With DFT (PBEsol), we obtain for CuSe (copper(II) selenide) (No. 194) a V/N of 17 Å³/atom. With vdW-DF-C09, we obtain for Ga replacing Si (Ga_Si) in Mg2SiO4 (magnesium orthosilicate) (No. 227) (with 12.5% gallium) a total magnetic moment per cell of 1 μ_B and a maximum local spin moment of 0.095 μ_B. With DFT (PBE), we obtain for the (110) B2 ruthenium aluminide surface (No. 221) (thickness t = 6.3 Å) a DOS within ~0.2 eV of E_F of 0.946 states/eV per atom. Calculations on the (111) Cu3Au-type MnZn3 surface (thickness t = 8.8 Å) with DFT (PBEsol) (remark: not the ground state) yield a DOS within ~0.2 eV of E_F of 0.585 states/eV per atom and a maximum local spin moment of 3.594 μ_B. With rev-vdW-DF2, we obtain for TiSeTe (P-6m2) a DOS within ~0.4 eV of E_F of 0.700 states/eV per atom. With DFT (r2SCAN), we obtain for a neutral H interstitial in KHgAs (P63/mmc) (24-atom cell) a maximum host-atom displacement of 0.119 Å. Calculations on Cl replacing C (Cl_C) (next to 5 Ti and 1 Zr) in TiZrCN (No. 99) (1-in-8 replacement) with SCAN (remark: doubtful: it includes the strain energy of another functional's geometry) yield a substitution energy of 0.9 eV. Calculations on the (100) surface of YRu2P2 (I4/mmm) (4.0 Å film) with DFT (PBEsol) yield a mean nearest-neighbour distance of 2.389 Å, a slab thickness between the outermost nuclei of 2.075 Å and a shortest interatomic distance d_min of 2.274 Å. With PBE+D3(BJ), we obtain for a 2D sheet of MoSTe (No. 164) (4L) a conduction band minimum below the vacuum level of 5.0 eV. In the lab, bulk ZnS (6H, P63mc) shows a band gap of 3.84 eV. Calculations on the (10-10) 6H-zinc sulphide surface (thickness t = 4.4 Å) with HSE06@PBE yield a calculated direct band gap of 1.746 eV. With WC, we obtain for a neutral vacant Zr site (Vac_Zr) in ordered Hf0.5Zr0.5O2 (No. 50) (24-site supercell) a total magnetic moment per cell of 4 μ_B and a maximum local spin moment of 0.695 μ_B. With DFT (PBEsol), we obtain for the (100) surface of Cs2S3 (Cmc21) (7.6 Å film) a γ_surf of 0.2 J m-2. Calculations on the (010) MnWSi2 surface (No. 38) (thickness t = 9.0 Å) with DFT (PBEsol) (remark: doubtful) yield a mean nearest-neighbour distance of 2.359 Å, a slab thickness between the outermost nuclei of 7.760 Å and a shortest interatomic distance d_min of 2.311 Å. With SevenNet-l3i5 (machine-learned potential), we obtain for V2RhCoGe2 (No. 31) (remark: doubtful: it relaxed to a cell whose proportions differ from the given one's by over 8%) a V/N of 14 Å³/atom. With DFT (r2SCAN), we obtain for the (11-20) NiAs-type nickel bismuthide surface (thickness t = 10.3 Å) a DOS within ~0.4 eV of E_F of 0.596 states/eV per atom. Calculations on the (010) ordered Zr0.5Ti0.5Si surface (No. 26) (thickness t = 15.4 Å) with PET-OMat-S (machine-learned potential) yield a γ_surf of 2.1 J m-2.